Simulation summary

* an O vacancy near the interface of amorphous Al2O3 on β-Ga2O3(-201), 5.4 Å into the amorphous Al2O3 from interface 2, at a site bonded to 3 Al: HSE06 (remark: one site in one model; one charge is only metastable; not converged with the cell's size; a lower structure may be missing; this method missed its lab check; includes rebonding) vertical level above valence band of β-Ga2O3 (charge +1 to +2) 2.03 eV, energy gained by relaxing the defect in charge state +2 from the geometry of charge state +1 2.75 eV, mass-weighted atomic displacement on charge capture or emission, ΔQ (+2/+1) 11.9 amu^½ Å